DFT (r2SCAN) predicts that the strontium gold zinc silicide SrAu₂ZnSi (I4̄m2) has a gold 5d occupation number per atom of 9.7, a barycentre of the filled part of the Au 5d band referenced to the Fermi energy of -5.20 eV, a zinc 3d occupation number per atom of 10, a barycentre of the filled part of the Zn 3d band referenced to the Fermi energy of -7.78 eV, a silicon 3p occupation number per atom of 3.5 and a barycentre of the filled part of the Si 3p band referenced to the Fermi energy of -3.27 eV. r2SCAN+U predicts that the thallium uranium chloride TlUCl₅ (C2/c) has a thallium 6s occupation number per atom of 2.0, an occupied Tl 6s band center relative to the valence band maximum of -3.39 eV, a thallium 6p occupation number per atom of 0.6, a uranium 6d occupation number per atom of 2.1, a uranium 5f occupation number per atom of 2.8 and an occupied U 5f band center relative to the valence band maximum of -0.66 eV. r2SCAN+U gives BaCr4Sb2O12 (I4/m) a barium 5p occupation number per atom of 5.9, an occupied Ba 5p band center relative to the valence band maximum of -11.82 eV, a chromium 3d occupation number per atom of 4.1, an occupied Cr 3d band center relative to the valence band maximum of -2.09 eV, an antimony 5s occupation number per atom of 0.7 and an occupied Sb 5s band center relative to the valence band maximum of -8.57 eV. DFT (r2SCAN) predicts that Ac₃LiB₂O₈ (P3̄m1) has an oxygen 2p occupation number per atom of 4.8 and an occupied O 2p band center relative to the valence band maximum of -2.11 eV. r2SCAN+U gives the magnesium manganese oxide MgMn₄O₈ (P1̄) a manganese 3d occupation number per atom of 4.9, an occupied Mn 3d band center relative to the valence band maximum of -4.29 eV, an oxygen 2p occupation number per atom of 5.0 and an occupied O 2p band center relative to the valence band maximum of -3.80 eV. r2SCAN+rVV10 predicts that SnY₄GeTe₂ (I4̄m2) has a germanium 4s occupation number per atom of 1.4, a barycentre of the filled part of the Ge 4s band referenced to the Fermi energy of -7.76 eV, a germanium 4p occupation number per atom of 3.3, a barycentre of the filled part of the Ge 4p band referenced to the Fermi energy of -1.32 eV, a tellurium 5s occupation number per atom of 1.6 and a barycentre of the filled part of the Te 5s band referenced to the Fermi energy of -12.07 eV. DFT (r2SCAN) predicts that the calcium lanthanum copper germanide CaLaCuGe₃ (Fmmm) has a germanium 4s occupation number per atom of 1.4, a barycentre of the filled part of the Ge 4s band referenced to the Fermi energy of -9.08 eV, a germanium 4p occupation number per atom of 3.1 and a barycentre of the filled part of the Ge 4p band referenced to the Fermi energy of -3.08 eV. r2SCAN+rVV10 predicts that C₁₆H₂₈Cu₄I₄N₄O₂S₂ (P1̄) has an iodine 5p occupation number per atom of 5.5 and an occupied I 5p band center relative to the valence band maximum of -2.55 eV. DFT (r2SCAN) gives the hafnium zirconium nitride Hf₃Zr₅N₂ (Ibam) a hafnium 5d occupation number per atom of 2.7, a barycentre of the filled part of the Hf 5d band referenced to the Fermi energy of -1.95 eV, a zirconium 4d occupation number per atom of 3.0, a barycentre of the filled part of the Zr 4d band referenced to the Fermi energy of -1.52 eV, a nitrogen 2p occupation number per atom of 4.1 and a barycentre of the filled part of the N 2p band referenced to the Fermi energy of -5.02 eV. DFT (r2SCAN) predicts that ScNbNi₂Sn₂ intermetallic (Pmn2₁) has a scandium 3d occupation number per atom of 1.9, an occupied Sc 3d band center relative to the valence band maximum of -1.77 eV, a niobium 4d occupation number per atom of 4.3, an occupied Nb 4d band center relative to the valence band maximum of -2.26 eV, a nickel 3d occupation number per atom of 8.8 and an occupied Ni 3d band center relative to the valence band maximum of -2.21 eV. DFT (r2SCAN) predicts that the lanthanum indium germanide La₅In₂Ge₂ (Cmce) has an indium 5p occupation number per atom of 2.1, a barycentre of the filled part of the In 5p band referenced to the Fermi energy of -1.06 eV, a germanium 4s occupation number per atom of 1.4, a barycentre of the filled part of the Ge 4s band referenced to the Fermi energy of -7.89 eV, a germanium 4p occupation number per atom of 2.9 and a barycentre of the filled part of the Ge 4p band referenced to the Fermi energy of -1.81 eV. DFT (r2SCAN) predicts that CaAu10In (Pmmm) has a gold 5d occupation number per atom of 9.8, a barycentre of the filled part of the Au 5d band referenced to the Fermi energy of -4.52 eV, an indium 5s occupation number per atom of 1.7, a barycentre of the filled part of the In 5s band referenced to the Fermi energy of -4.56 eV, an indium 5p occupation number per atom of 1.8 and a barycentre of the filled part of the In 5p band referenced to the Fermi energy of -3.67 eV. r2SCAN+U gives the indium vanadium oxide In₃VO₆ (R3̄) an oxygen 2p occupation number per atom of 5.0 and an occupied O 2p band center relative to the valence band maximum of -3.99 eV. DFT (r2SCAN) predicts that Ba3Dy2O5Cl2 (I4/mmm) has a chlorine 3p occupation number per atom of 5.7 and an occupied Cl 3p band center relative to the valence band maximum of -2.76 eV. DFT (r2SCAN) gives Zr₂IrAl intermetallic (P2₁/m) a zirconium 4d occupation number per atom of 3.0, a barycentre of the filled part of the Zr 4d band referenced to the Fermi energy of -2.33 eV, an iridium 5d occupation number per atom of 7.9, a barycentre of the filled part of the Ir 5d band referenced to the Fermi energy of -3.34 eV, an aluminum 3p occupation number per atom of 2.4 and a barycentre of the filled part of the Al 3p band referenced to the Fermi energy of -2.65 eV. DFT (r2SCAN) gives LaY₁₄In intermetallic (Amm2) an indium 5s occupation number per atom of 1.2, a barycentre of the filled part of the In 5s band referenced to the Fermi energy of -5.63 eV, an indium 5p occupation number per atom of 2.6 and a barycentre of the filled part of the In 5p band referenced to the Fermi energy of -1.67 eV. DFT (r2SCAN) gives Sr₃YMg₄ intermetallic (P4/mmm) an yttrium 4d occupation number per atom of 2.6 and a barycentre of the filled part of the Y 4d band referenced to the Fermi energy of -1.01 eV. DFT (r2SCAN) predicts that La₅ON₄ (Immm) has a nitrogen 2p occupation number per atom of 4.0 and a barycentre of the filled part of the N 2p band referenced to the Fermi energy of -2.45 eV. DFT (r2SCAN) gives K5IrO6 (C2/m) a potassium 3p occupation number per atom of 5.9, an occupied K 3p band center relative to the valence band maximum of -13.02 eV, an iridium 5d occupation number per atom of 5.9, an occupied Ir 5d band center relative to the valence band maximum of -5.49 eV, an oxygen 2p occupation number per atom of 5.0 and an occupied O 2p band center relative to the valence band maximum of -2.27 eV. r2SCAN+rVV10 gives PdS₂O₆F₂ (P3̄) a palladium 4d occupation number per atom of 8.4, an occupied Pd 4d band center relative to the valence band maximum of -1.90 eV, a sulfur 3p occupation number per atom of 1.3, an occupied S 3p band center relative to the valence band maximum of -7.27 eV, an oxygen 2p occupation number per atom of 4.8 and an occupied O 2p band center relative to the valence band maximum of -4.00 eV. DFT (r2SCAN) predicts that Zr6MoIn5 (P2/m) has an indium 5p occupation number per atom of 2.3 and a barycentre of the filled part of the In 5p band referenced to the Fermi energy of -2.55 eV. r2SCAN+rVV10 predicts that C₅H₅N₆NaO (P2₁/c) has a hydrogen 1s occupation number per atom of 0.6 and an occupied H 1s band center relative to the valence band maximum of -5.87 eV. r2SCAN+rVV10 gives the lanthanum gold antimonide La₂Au₂Sb (P4/mbm) an antimony 5s occupation number per atom of 1.7, a barycentre of the filled part of the Sb 5s band referenced to the Fermi energy of -9.40 eV, an antimony 5p occupation number per atom of 3.7 and a barycentre of the filled part of the Sb 5p band referenced to the Fermi energy of -2.65 eV. DFT (r2SCAN) gives the titanium tungsten indium carbide Ti₄W₂In₃C₃ (C2/c) an indium 5p occupation number per atom of 2.3, a barycentre of the filled part of the In 5p band referenced to the Fermi energy of -3.56 eV, a carbon 2p occupation number per atom of 3.3 and a barycentre of the filled part of the C 2p band referenced to the Fermi energy of -4.73 eV. DFT (r2SCAN) predicts that Ta₅Mo₄Pd intermetallic (P4/mmm) has a tantalum 5d occupation number per atom of 3.8, a barycentre of the filled part of the Ta 5d band referenced to the Fermi energy of -2.37 eV, a molybdenum 4d occupation number per atom of 5.4, a barycentre of the filled part of the Mo 4d band referenced to the Fermi energy of -2.17 eV, a palladium 4d occupation number per atom of 9.1 and a barycentre of the filled part of the Pd 4d band referenced to the Fermi energy of -4.24 eV. DFT (r2SCAN) predicts that the samarium rhenium oxide Sm₂ReO₅ (P4/n) has a samarium 5d occupation number per atom of 1.2, an occupied Sm 5d band center relative to the valence band maximum of -3.85 eV, a rhenium 5d occupation number per atom of 4.6, an occupied Re 5d band center relative to the valence band maximum of -4.57 eV, an oxygen 2p occupation number per atom of 4.9 and an occupied O 2p band center relative to the valence band maximum of -3.49 eV. DFT (r2SCAN) gives La₈AgAl₂ intermetallic (Immm) an aluminum 3p occupation number per atom of 2.0 and a barycentre of the filled part of the Al 3p band referenced to the Fermi energy of -1.42 eV. DFT (r2SCAN) predicts that Co₃PdGa₄ intermetallic (Pmmm) has a gallium 4p occupation number per atom of 2.3 and a barycentre of the filled part of the Ga 4p band referenced to the Fermi energy of -4.69 eV. DFT (r2SCAN) predicts that DyAsO₄ (I4₁/amd) has an oxygen 2p occupation number per atom of 4.9 and an occupied O 2p band center relative to the valence band maximum of -1.97 eV. r2SCAN+rVV10 predicts that Cs₅SiAs₃ (Pnma) has a cesium 5p occupation number per atom of 5.9, an occupied Cs 5p band center relative to the valence band maximum of -9.76 eV, a silicon 3p occupation number per atom of 2.6, an arsenic 4s occupation number per atom of 1.7, an occupied As 4s band center relative to the valence band maximum of -9.55 eV and an arsenic 4p occupation number per atom of 4.4. DFT (r2SCAN) predicts that the strontium silver fluoride Sr₅Ag₂F₁₂ (C2/m) has a silver 4d occupation number per atom of 9.9, an occupied Ag 4d band center relative to the valence band maximum of -1.02 eV, a fluorine 2p occupation number per atom of 5.8 and an occupied F 2p band center relative to the valence band maximum of -3.43 eV. DFT (r2SCAN) gives Ru₂Y₂Si₂B (C2/m) a boron 2p occupation number per atom of 2.3 and a barycentre of the filled part of the B 2p band referenced to the Fermi energy of -3.11 eV.